Computed values

amorphous SiO2 with 4.1 OH per nm², reaction [C4H9O3P]H* + MoOCl4 → [C4H9O3P]MoOCl3* + HCl at a full inhibitor layer of butylphosphonic acid (bound by BuPO3H2 + OH* → PC4H10O3* + H2O; 3.4 per nm²), less one molecule per cell,, 1.45 nm² cell by rev-vdW-DF2//r2SCAN+rVV10 (remark: not checked against measurements; a chelated product may be lower; one patch of a glass that a learned potential made; the slab has a lower form) → reaction energy between isolated reactants and isolated products 0.79 eV
Ag (Fm-3m), jump of one host Ag atom into a neighboring Ag vacancy, 2.9 Å jump with fractional vector 0, 0.5, 0.5 by r2SCAN meta-GGA (remark: not checked against measurements) → forward hop barrier 0.60 eV
gaseous IrCl3Br, name: bromotrichloroiridium by ωB97M-V//ωB97X-D3(BJ) → Ir 5d character of the excess-electron orbital in the relaxed anion 64 %, Cl 3p character of the excess-electron orbital in the relaxed anion 26 %, Br 4p character of the excess-electron orbital in the relaxed anion 9 %, RMS orbital radius of the additional electron in the relaxed negative ion 1.8 Å
baddeleyite (ZrO2), C at an interstitial site, in its lowest form at each charge by HSE06 hybrid DFT (remark: not checked against measurements) → (+4/+2) charge transition level above the VBM at -1.5% hydrostatic volume change 2.368 eV, (+4/+2) charge transition level above the VBM at +1.5% hydrostatic volume change 2.563 eV, Fermi level above EV at which the stable charge state changes between +4 and +2, with -2% biaxial strain in the (001) plane 2.694 eV, Fermi level above EV at which the stable charge state changes between +4 and +2, with +2% biaxial strain in the (001) plane 2.384 eV, ε(+4/+2) − E_VBM under [100] uniaxial stress at -1% strain 2.430 eV, ε(+4/+2) − E_VBM under [100] uniaxial stress at +1% strain 2.499 eV
monolayer of NbOCl2 isostructural with NbOI2, at +4% biaxial strain, relaxed from a polar start by HSE06 on r2SCAN+rVV10 geometries (remark: not checked against measurements) → calculated E_gap 2.07 eV
conversion of surface-bound IrCl(CO)3 and Si(CH3)3 into surface-bound Ir(CO)3 and SiCl(CH3)3 on Ir(111) by harmonic transition-state theory on r2SCAN+rVV10//rev-vdW-DF2 (remark: the same calculation in rev-vdW-DF2 missed its lab check on barriers) → base-10 logarithm of the per-site forward rate constant in s⁻¹ at 200 °C and unit coverages -3.4, base-10 logarithm of the per-site forward rate constant in s⁻¹ at 300 °C and unit coverages -0.6, base-10 logarithm of the per-site forward rate constant in s⁻¹ at 400 °C and unit coverages 1.4, log10 of the backward rate constant in site⁻¹ s⁻¹ at 300 °C and unit coverages 4.6
gas-phase reaction AuMe3(PH3) → AuMe3 + PH3 by a collision-limit estimate on r2SCAN-D4//PBE0-D3(BJ) (remark: not checked against measurements) → upper bound on log10(k∞/s⁻¹) at 200 °C 4.5, upper bound on log10(k∞/s⁻¹) at 300 °C 6.8, upper bound on log10(k∞/s⁻¹) at 400 °C 8.4
amorphous GaZnO_x (Ga/Zn = 5/1), Ga atom (neighbours O at 1.83, 1.84, 1.86 and 1.88 Å; nearest metal Zn at 2.93 Å; 4.13 Å from the defect) at an O vacancy (charge +1; the missing O was bonded to 2 Ga and 1 Zn; nearest metals Ga at 1.6 Å, Zn at 2.0 Å, Ga at 2.5 Å, Ga at 2.8 Å and Ga at 3.2 Å) by HSE06 on r2SCAN geometries (remark: not checked against measurements; a learned potential made the glass; this method's Ga and In couplings were 30 to 70% too small in two measured radicals; the isotropic part lacks core polarization; this form is never the stable one in HSE06) → isotropic hyperfine parameter for ⁶⁹Ga 55.8 MHz, smallest-magnitude principal value of the ⁶⁹Ga hyperfine tensor 53.4 MHz, principal value of A(⁶⁹Ga) with the second-largest magnitude 54.0 MHz, ⁶⁹Ga hyperfine coupling Azz (largest-magnitude principal value) 60.1 MHz
the gas-phase reaction AlMe2(Me-amd) → AlMe2 + Me-amd, Me-amd: N,N'-dimethylacetamidinato by PBE0-D3(BJ) (remark: not checked against measurements) → bond strength as the dissociation enthalpy at T = 298 K 480.0 kJ mol⁻¹, ΔrS(298 K, 1 bar) 187 J/(mol K)
1.0×10²¹ cm⁻³ N-doped SiC (polytype 4H, P63mc, Si-site dopant fraction 2.08%), periodic array of neutral dopants, site beside 4 C (hexagonal), at the undoped r2SCAN lattice, site symmetry 3m, no spin-orbit coupling by LAK on r2SCAN geometries (remark: not checked against measurements; another form is close in energy, and other methods may prefer it) → ratio of doped to pristine conduction band velocity where EF would lie with one electron per dopant, corrected for the array's zone folding 0.99, fraction of spectral weight remaining in the unfolded conduction band at the one-electron-per-dopant filling level 93 %, relative N weight in conduction-band states at the one-electron-per-dopant filling level 3.7 %, conduction-band character from the original atom on the dopant site before substitution, at the one-electron-per-dopant Fermi level 1.6 %
Si3N4/GaN system (polar GaN orientations), Ga atom (bonded to 4 N at 1.92 to 1.97 Å; 0.8 Å into the GaN from the interface at the Ga face (0001) of GaN) in a stack by HSE06 ΔSCF (remark: atoms' shifts narrowly missed their lab check; one small model of the interface) → Ga 2p core-electron binding energy shift (ΔCEBE), with the GaN interior average set to zero 0.13 eV
amorphous mixed oxide of indium, gallium and zinc in the atomic proportions 1:2:1, Zn atom (bonded to 4 O; to 5 O without the defect; 2.59 Å from the defect) at an O vacancy holding one H (charge +1; as H on metal; the missing O was bonded to 1 In, 2 Ga and 1 Zn; nearest metals Ga at 1.8 Å, In at 2.0 Å, Ga at 2.5 Å, Zn at 2.6 Å and Ga at 3.7 Å) by r2SCAN meta-GGA (remark: such values missed their lab check; a learned potential made the glass; the sign means little, as η is near 1) → QCC C_Q for Zn-67 14.0 MHz, quadrupolar asymmetry parameter ηQ 0.94
a-Si3N4 with 4.3 NH2/nm² and 4.3 NH/nm², reaction N-[C3H7Cl2Si]* + Hf(NMe2)4 → N-Hf(NMe2)3* + [C3H7Cl2Si]NMe2 (Hf(NMe2)4 = tetrakis(dimethylamido)hafnium) at a full inhibitor layer of trichloro(propyl)silane (bound by Si(nPr)Cl3 + H* → SiC3H7Cl2* + HCl; 2.6 per nm²), less one molecule per cell,, 1.16 nm² cell by HSE06-D3(BJ)//r2SCAN+rVV10 (remark: not checked against measurements; its edge-sharing tetrahedra may be unusually reactive; one patch of a glass that a learned potential made; the separated products may be too high; the slab has a lower form) → reaction energy between isolated reactants and isolated products 0.02 eV
clean W(110), ordered monolayer of the phosphonic acid C8H19O3P (R-PO(OH)2 → RPO3* + H2, R = octyl), 4.72 molecules per nm², 1 per cell by rev-vdW-DF2 (remark: not checked against measurements) → reaction energy per molecule relative to the uncoated surface and gas-phase molecules (negative = favorable) -4.00 eV, grafting energy per unit area from the vapour onto the ungrafted surface (negative = favourable) -18.9 eV/nm², work function of the surface without the monolayer 5.07 eV
brookite TiO2 with 3 Hf for Ti in 8 formula units, one quasi-random cell, stress-free by DFT-LDA (remark: the same calculation in r2SCAN+rVV10 missed its lab check; these methods wrongly put other TiO2 phases below rutile; the brookite cell's phonons weren't tested) → energy difference ΔE relative to the rutile structure -33.7 meV per formula unit
the reaction Ru(cyclo[CCHCHCHCHCH])(chd)* → Ru(chd)* + cyclo[CCHCHCHCHCH]* on Ru(0001), chd: 1,3-cyclohexadiene by harmonic transition-state theory on RPBE//rev-vdW-DF2 → log10(kf/s⁻¹) at 200 °C 8.3, log10(kf/s⁻¹) at 300 °C 9.2, log10(kf/s⁻¹) at 400 °C 9.8, log10 of the backward rate constant in site⁻¹ s⁻¹ at 300 °C and unit coverages 9.8
wurtzite Al0.75Sc0.25N with As on 8.33% of the anion sites, stress-free, one quasi-random Al36Sc12N44As4 cell, single domain by DFT (PBEsol) (remark: not checked against measurements) → stress-form piezoelectric constant (e33) 2.41 C m⁻², stress-form piezoelectric constant (e31) -0.63 C m⁻², stress-form piezoelectric constant (e15) -0.23 C m⁻², e31,f piezoelectric coefficient of a substrate-clamped film -1.81 C m⁻²
α-PbO2-type TiO2 with 3 Sn substituted for Ti per 8 formula units, one quasi-random cell, stress-free by DFT (PBEsol) (remark: the same calculation in r2SCAN+rVV10 missed its lab check; these methods wrongly put other TiO2 phases below rutile; the α-PbO2-type cell's phonons weren't tested) → energy difference ΔE relative to the rutile structure -23.7 meV per formula unit
zinc-blende Si0.5Ge0.5 (F-43m, #216), F at an interstitial site, an ordered alloy, charge 0, spin 1/2, about Cs symmetry, nucleus: Si with 4 Ge at 2.38 to 2.40 Å, 5.51 Å from the atom with the most spin, mean of 2 alike by HSE06 hybrid DFT (remark: this charge is never the stable one; the isotropic part lacks core polarization) → ²⁹Si A-tensor principal component of least magnitude -30.3 MHz, intermediate-magnitude principal value of the ²⁹Si hyperfine tensor -30.5 MHz, silicon-29 hyperfine interaction along the principal axis of strongest coupling -37.6 MHz
amorphous InGaZnO4 bearing 6.9 OH groups per square nanometer, B atom (in B2H5; bonded to 4 H and B) of reacted B2H6 (split into B2H5 (on O) and H (on Ga)), coverage 0.86 per nm² by HSE06 ΔSCF on r2SCAN+rVV10 geometries (remark: its lab check passed, but had no case like this; one small patch, and a learned potential made the glass; the surface is metastable, as it has a lower form; other products may be lower) → binding energy Eb of the boron 1s level with respect to the vacuum level of the surface without adsorbates (calibrated to one measured line) 194.65 eV
gaseous W(CO)2(NH3)⁻, anion of: amminedicarbonyltungsten by ωB97M-V//ωB97X-D3(BJ) → GS spin multiplicity 2
interstitial C at the metastable form of the coincidence interface of IrAl(110) with O-terminated α-quartz SiO2(0001), one solute atom per 1.27 nm², matched at 10:6 surface cells, rotated by 0°, SiO2 strained by 1.4% and -0.6% by RPBE (remark: not checked against measurements; an idealized interface, with no sites tried inside the SiO2; the partner has distorted; the clean interface may be only metastable) → ground-state-site segregation energy from an interstitial site in bulk IrAl (negative if energetically favourable) -4.51 eV
SiC (P6_3mc, #186), one Hf atom replacing one Si atom at the (4,2)-type single Shockley SF on (0001), 6H polytype, Zhdanov numbers counted towards the Si face, charge 0 by r2SCAN meta-GGA → QTAIM charge of Hf in the site adjacent to the fault plane 2.07 e, distance between hafnium and its closest atom, for Hf on the site nearest the fault plane 2.086 Å, net atomic charge of Hf from Bader analysis, far from the fault 2.10 e, distance between Hf and its closest neighboring atom, far from the fault 2.091 Å, relaxation volume at a bulk-like site far from the fault plane 10.1 Å³
magnesium oxide (MgO) (Fm-3m, #225), in tension along [110], other stresses relaxed by r2SCAN meta-GGA → ε_trans along [001] at ε_axial = +1% -0.3 %, ε_trans along [001] at ε_axial = +2.5% -0.7 %, ε_trans along [001] at ε_axial = +5% -1.5 %, ε_trans along [001] at ε_axial = +7.5% -2.2 %, ε_trans along [001] at ε_axial = +10% -2.9 %, ε_trans along [001] at ε_axial = +12.5% -3.6 %